Simulation summary

AM05 gives Cd₂RbKF₆ (space group Fm3̄m) a maximum phonon frequency at Γ (simulation cell) of 477.2 cm-1.

GGA-PBEsol predicts that Cd substituting for Mg in Mg4CuGa (space group I422) (1 in 16) has a ΔE_sub of 0.02 eV.

TM gives the (110) surface plane of IrRu₂Si₃ (space group P4/mmm) (10.4 Å thick film) a density of electronic states g(E) within roughly 0.2 eV on either side of the Fermi level of 0.290 states/eV per atom.

GGA-PBEsol gives RuTlF6 (space group R-3m) a Voigt–Reuss–Hill shear modulus of 7.28 GPa, a polycrystalline Young's modulus (Hill) of 19.31 GPa, an elastic modulus C11 of 32.38 GPa, an elastic modulus C12 of 15.45 GPa, an elastic modulus C13 of 9.15 GPa and an elastic modulus C33 of 34.14 GPa.

HSE gives the (110) surface of TiPdZn2 (space group F-43m) (10.8 Å film) a calculated energy band gap of 0.00 eV.

GGA-PBEsol gives Ca12Sn2SiGeO4 (space group Pmm2) an E_form of -1.63 eV per atom.

r²SCAN predicts that a neutral vacant zinc site in GaZnTi₂ (space group P4/mmm) (vs. pure elements, 32 atoms/cell) has a ΔEf of 2.04 eV.

r2SCAN+rVV10+SOC gives yttrium on the lanthanum site in Co₂RhLa₆ (space group P3̄1m) (1 in every 18 substituted) a density of electronic states g(E) within roughly 0.4 eV on either side of the Fermi level of 0.880 states/eV per atom.